First-principles data

DFT-PBEsol run on aluminum-doped HfO2 in the polar Pca2_1 phase, Al on 6.25% of cation sites with compensating V_O on 1.56% of O sites, (001) film at -3% biaxial strain, one quasi-random Hf30Al2O63 cell, single domain, axis 1 the long one and 3 along the polarization as counted from fluorite (remark: not checked against measurements) finished: C11 = 429 GPa, C22 = 407 GPa, C33 = 441 GPa, C23 = 166 GPa, C13 = 135 GPa, C12 = 214 GPa
DFT-PBEsol run on wz-ZnO with a cation-site Mg concentration of 16.7%, (0001) film at +1% biaxial strain, one quasi-random Zn40Mg8O48 cell, single domain (remark: not checked against measurements) finished: C11 = 197 GPa, C12 = 115 GPa, C13 = 102 GPa, C33 = 183 GPa, C44 = 40 GPa
DFT-r2SCAN run on Mg-doped wurtzite Al0.75Sc0.25N with 18.8% cation substitution and compensating N vacancies on 6.25% of N sites, stress-free, one quasi-random Al27Sc12Mg9N45 cell, single domain (remark: not checked against measurements) finished: C11 = 253 GPa, C12 = 127 GPa, C13 = 108 GPa, C33 = 99 GPa, C44 = 93 GPa
DFT-r2SCAN run on polar orthorhombic (Pca21) Hf0.5Zr0.5O2 with S on 6.25% of the anion sites, stress-free, one quasi-random Hf16Zr16O60S4 cell, single domain, axis 1 the long one and 3 along the polarization as counted from fluorite (remark: not checked against measurements) finished: C11 = 367 GPa, C22 = 355 GPa, C33 = 318 GPa, C23 = 123 GPa, C13 = 106 GPa, C12 = 149 GPa
DFT (LDA) run on wurtzite AlN with La on 16.7% of the cation sites, (0001) film at +3% biaxial strain, one quasi-random Al40La8N48 cell, single domain (remark: not checked against measurements) finished: C11 = 248 GPa, C12 = 103 GPa, C13 = 103 GPa, C33 = 249 GPa, C44 = 85 GPa
r2SCAN+rVV10 run on polar orthorhombic (Pca21) ZrO2 with Mo on 12.5% of the cation sites and compensating vacancies on 6.25% of the cation sites, stress-free, one quasi-random Zr26Mo4O64 cell, single domain, axis 1 the long one and 3 along the polarization as counted from fluorite (remark: not checked against measurements) finished: C11 = 227 GPa, C22 = 300 GPa, C33 = 316 GPa, C23 = 104 GPa, C13 = 70 GPa, C12 = 93 GPa
DFT-HSE06 run on wz-AlN with a cation-site La concentration of 8.33%, stress-free, one quasi-random Al44La4N48 cell, single domain (remark: not checked against measurements) finished: C11 = 338 GPa, C12 = 136 GPa, C13 = 110 GPa, C33 = 335 GPa, C44 = 99 GPa
DFT-HSE06 run on wurtzite AlN with B on 25% of the cation sites, stress-free, one quasi-random Al36B12N48 cell, single domain (remark: not checked against measurements) finished: C11 = 458 GPa, C12 = 155 GPa, C13 = 123 GPa, C33 = 410 GPa, C44 = 137 GPa
r2SCAN+rVV10 run on wz-AlN:Zn,V with 4.17% Zn and 2.08% V as percentages of all cation sites, stress-free, one quasi-random Al45Zn2VN48 cell, single domain (remark: not checked against measurements) finished: C11 = 393 GPa, C12 = 140 GPa, C13 = 109 GPa, C33 = 369 GPa, C44 = 116 GPa
DFT-r2SCAN run on polar Pca2₁ phase of ZrO2 with 3.12 cat.% Sc and 3.12 cat.% Nb, stress-free, one quasi-random Zr30ScNbO64 cell, single domain, axis 1 the long one and 3 along the polarization as counted from fluorite (remark: not checked against measurements) finished: C11 = 345 GPa, C22 = 384 GPa, C33 = 378 GPa, C23 = 124 GPa, C13 = 98 GPa, C12 = 130 GPa
r2SCAN+rVV10 run on o-ZrO2 (Pca21) with 6.25 cation % La filled layer by layer into adjacent cation planes stacked along [001] and compensating vacancies at 1.56% of the O positions, stress-free, Zr30La2O63 cell, single domain, axis 1 the long one and 3 along the polarization as counted from fluorite (remark: not checked against measurements) finished: C11 = 345 GPa, C22 = 342 GPa, C33 = 325 GPa, C23 = 100 GPa, C13 = 105 GPa, C12 = 136 GPa
DFT (LDA) run on wz-Al0.75Sc0.25N with a cation-site Ga concentration of 8.33%, (0001) film at -1% biaxial strain, one quasi-random Al32Sc12Ga4N48 cell, single domain (remark: not checked against measurements) finished: C11 = 334 GPa, C12 = 162 GPa, C13 = 137 GPa, C33 = 267 GPa, C44 = 93 GPa
DFT-r2SCAN run on wz-GaN with a cation-site Lu concentration of 16.7%, (0001) film at +2% biaxial strain, one quasi-random Ga40Lu8N48 cell, single domain (remark: not checked against measurements) finished: C11 = 275 GPa, C12 = 110 GPa, C13 = 103 GPa, C33 = 260 GPa, C44 = 88 GPa
DFT-HSE06 run on wurtzite AlN with 16.7% Sc on the cation sublattice, the Sc atoms occupying only every other basal plane, stress-free, Al40Sc8N48 cell, single domain finished: C11 = 354 GPa, C12 = 142 GPa, C13 = 124 GPa, C33 = 296 GPa, C44 = 108 GPa
r2SCAN+rVV10 run on erbium-doped Hf0.5Zr0.5O2 in the polar Pca2_1 phase, Er on 6.25% of cation sites with compensating V_O on 1.56% of O sites, (111) film at -2% biaxial strain, one quasi-random Hf15Zr15Er2O63 cell, single domain, axis 1 the long one and 3 along the polarization as counted from fluorite (remark: not checked against measurements) finished: C11 = 416 GPa, C22 = 402 GPa, C33 = 390 GPa, C23 = 138 GPa, C13 = 142 GPa, C12 = 180 GPa
r2SCAN+rVV10 run on wurtzite Ga0.75Sc0.25N with O on 6.25% of the anion sites and compensating vacancies on 2.08% of the cation sites, stress-free, one quasi-random Ga35Sc12N45O3 cell, single domain (remark: not checked against measurements) finished: C11 = 286 GPa, C12 = 135 GPa, C13 = 116 GPa, C33 = 251 GPa, C44 = 76 GPa
DFT-r2SCAN run on scandium-doped ZrO2 in the polar Pca2_1 phase, Sc on 6.25% of cation sites with compensating V_O on 1.56% of O sites, (111) film at 0% biaxial strain, one quasi-random Zr30Sc2O63 cell, single domain, axis 1 the long one and 3 along the polarization as counted from fluorite (remark: not checked against measurements) finished: C11 = 345 GPa, C22 = 378 GPa, C33 = 382 GPa, C23 = 127 GPa, C13 = 103 GPa, C12 = 136 GPa
r2SCAN+rVV10 run on wz-GaN with a cation-site Y concentration of 16.7%, (0001) film at -1% biaxial strain, one quasi-random Ga40Y8N48 cell, single domain (remark: not checked against measurements) finished: C11 = 297 GPa, C12 = 144 GPa, C13 = 119 GPa, C33 = 301 GPa, C44 = 72 GPa
r2SCAN+rVV10 run on Zn-doped wurtzite AlN with 18.8% cation substitution and compensating N vacancies on 6.25% of N sites, stress-free, one quasi-random Al39Zn9N45 cell, single domain (remark: not checked against measurements) finished: C11 = 320 GPa, C12 = 123 GPa, C13 = 100 GPa, C33 = 304 GPa, C44 = 93 GPa
DFT (LDA) run on polar Pca2₁ orthorhombic HfO2, (101) film at +2% biaxial strain, single domain, axis 1 the long one and 3 along the polarization as counted from fluorite (remark: not checked against measurements) finished: C11 = 378 GPa, C22 = 417 GPa, C33 = 395 GPa, C23 = 129 GPa, C13 = 112 GPa, C12 = 136 GPa
DFT (LDA) run on wz-AlN with a cation-site Sc concentration of 41.7%, (0001) film at 0% biaxial strain, one quasi-random Al28Sc20N48 cell, single domain (remark: not checked against measurements) finished: C11 = 299 GPa, C12 = 166 GPa, C13 = 147 GPa, C33 = 136 GPa, C44 = 108 GPa
DFT (LDA) run on polar orthorhombic (Pca21) ZrO2 with Zn on 3.12% of the cation sites and W on 3.12% of the cation sites, stress-free, one quasi-random Zr30ZnWO64 cell, single domain, axis 1 the long one and 3 along the polarization as counted from fluorite (remark: not checked against measurements) finished: C11 = 380 GPa, C22 = 380 GPa, C33 = 363 GPa, C23 = 129 GPa, C13 = 121 GPa, C12 = 156 GPa
DFT-r2SCAN run on ferroelectric orthorhombic (Pca2_1) Hf0.5Zr0.5O2 with 3.12% uncompensated oxygen vacancies (per O site), (111) film at 0% biaxial strain, one quasi-random Hf16Zr16O62 cell, single domain, axis 1 the long one and 3 along the polarization as counted from fluorite (remark: not checked against measurements) finished: C11 = 369 GPa, C22 = 386 GPa, C33 = 360 GPa, C23 = 122 GPa, C13 = 107 GPa, C12 = 145 GPa
DFT-PBEsol run on silicon-doped wurtzite Al0.75Sc0.25N (12.5% of the cation sites) with 4.17% compensating cation vacancies, stress-free, one quasi-random Al28Sc12Si6N48 cell, single domain (remark: not checked against measurements) finished: C11 = 292 GPa, C12 = 138 GPa, C13 = 113 GPa, C33 = 224 GPa, C44 = 97 GPa